Simulation summary

compound	system	functional	remark	result
m-HfO2(001) on a-SiO2	O vacancy (charge +2; 3.4 Å into the amorphous SiO2 from the interface; nearest its centre are O at 2.5 Å, Si at 2.6 Å and O at 3.1 Å) in a stack	PBEsol on HSE06 geometries	atoms' shifts narrowly missed their lab check; one small model of the interface; atoms move off their sites	defect-induced chemical shift of the silicon 2p binding energy (initial state, one atom, 2nd highest value among 3 environments at 3.8 Å from the defect centre) 0.94 eV; initial-state Si 2p BE shift due to the defect for the atom with the highest of 3 distinct values 3.8 Å from its center 1.34 eV; initial-state contribution to the defect-induced O 1s binding-energy shift of an atom 3.9 Å from the defect's center 1.21 eV; initial-state contribution to the defect-induced Si 2p binding-energy shift of an atom 3.9 Å from the defect's center 0.35 eV
SiO2/strained-Si0.75Ge0.25(001) (in-plane lattice constant of Si)	Si dangling bond (backed by three Si) (charge 0; spin moment 1 μB; 0.8 Å into the Si0.75Ge0.25 from the interface; nearest its centre are Si at 0.0 Å, Si at 2.3 Å and Si at 2.3 Å) in a stack	PBEsol on HSE06 geometries	atoms' shifts narrowly missed their lab check; one small model of the interface; the alloy is an ordered stand-in	initial-state contribution to the defect-induced Si 2p binding-energy shift of an atom 0.0 Å from the defect's center 0.24 eV; defect-induced Si 2p core-level binding energy shift (initial-state approximation, mean of 2 atoms at 2.3 Å from the defect centre) 0.03 eV; initial-state contribution to the defect-induced Si 2p binding-energy shift of an atom 2.4 Å from the defect's center 0.07 eV; initial-state contribution to the defect-induced O 1s binding-energy shift of an atom 3.3 Å from the defect's center 0.01 eV; initial-state contribution to the defect-induced O 1s binding-energy shift of an atom 3.4 Å from the defect's center 0.00 eV; defect-induced Si 2p core-level binding energy shift (initial-state approximation, mean of 2 atoms at 3.4 Å from the defect centre) 0.03 eV
SiO2 on (11-20) 4H-SiC	O vacancy (charge 0; 4.4 Å into the amorphous SiO2 from the interface; nearest its centre are Si at 1.3 Å, Si at 1.3 Å and O at 2.0 Å) in a stack	PBEsol on HSE06 geometries	atoms' shifts narrowly missed their lab check; one small model of the interface	initial-state contribution to the defect-induced Si 2p binding-energy shift of an atom 4.0 Å from the defect's center 0.04 eV; initial-state contribution to the defect-induced O 1s binding-energy shift of an atom 4.0 Å from the defect's center -0.01 eV; defect-induced O 1s core-level binding energy shift (initial-state approximation, mean of 2 atoms at 4.1 Å from the defect centre) -0.04 eV